We ran PBEsol on MnSe₂ in #205 and found that its net spin moment is 0.34 μB per atom. In the lab, MnSe2 (P-3m1) shows a saturation moment per atom of 1.3 μB (monolayer, film, approximate, MBE-grown on GaSe-seeded GaAs).
We ran r2SCAN on L12 PdFe3 in Pm-3m and found that its net spin moment is 2.28 μB per atom.
When Co₂Pd in #187 is calculated with AM05, the net spin moment is 1.28 μB per atom.
We ran LDA on Pd₃Fe in #221 (using the Co₃Fe cell parameters) and found that its net spin moment is 0.88 μB per atom. Experiment gives unstrained Pd3Fe (Cu3Au type, Pm-3m) a saturation moment per atom of 1.09 μB (0 K, ordered state).
We ran PW91 on MoMn in Cmmm (+0.5% uniaxial strain along [100]) and found that its net spin moment is 0.66 μB per atom.
We ran LDA on rock salt VO in #225 (using the VN cell parameters) and found that its net spin moment is 0.00 μB per atom.
When Fe5Mn3Pt2 in R-3m is calculated with PBE (remark: doubtful), the net spin moment is 2.03 μB per atom.
When VMoCl₆ in #162 (under biaxial strain of -1% in the (10-10) plane) is calculated with rVV10, the net spin moment is 0.45 μB per atom.
We ran r2SCAN on Sr2NbRuO6 in I4/m and found that its net spin moment is 0.10 μB per atom.
We ran r2SCAN on RuCo in R-3m (remark: not the ground state) and found that its net spin moment is 1.14 μB per atom.
When Co2NiCu3 in P-3m1 is calculated with PBE, the net spin moment is 0.64 μB per atom.
We ran PBE+U on bilayer Ruddlesden–Popper La₃Ni₂O₇ in #63 and found that its net spin moment is 0.25 μB per atom.
We ran rev-vdW-DF2 on VReS₂Te₂ in #187 (using the NbReS₂Te₂ cell parameters) and found that its net spin moment is 0.15 μB per atom.
When NbZrCrN₃ in #107 is calculated with PBEsol, the net spin moment is 0.00 μB per atom.
We ran PBE on Mn₁₀PdAg₃ in #194 and found that its net spin moment is 2.79 μB per atom.
When MnRhAsBi in P3m1 is calculated with SCAN, the net spin moment is 1.07 μB per atom.
When La2CoO4 in I4/mmm is calculated with TPSS, the net spin moment is 0.20 μB per atom.
We ran PBE on BaFe₂PbO₆ in #123 and found that its net spin moment is 0.72 μB per atom.
When corundum V₂O₃ (using the Cr₂O₃ cell parameters) is calculated with PBEsol, the net spin moment is 0.00 μB per atom.
When Pd4Ni3 in R-3m (spins ferromagnetic) is calculated with PW91, the net spin moment is 0.51 μB per atom.
We ran PBE on CdCr₂O₄ in #227 (using the CoCr₂O₄ cell parameters) and found that its net spin moment is 0.86 μB per atom.
We ran PBE on Fe₆GaSn in #187 (↑↓↑↓ spin stacking of (0001) planes) and found that its net spin moment is 0.03 μB per atom.
We ran r2SCAN on CaCr₂Ge₂O₈ in #165 and found that its net spin moment is 0.00 μB per atom.
When VTaO4 in I-4m2 (-1% biaxial strain in the (110) plane) is calculated with LAK, the net spin moment is 0.33 μB per atom.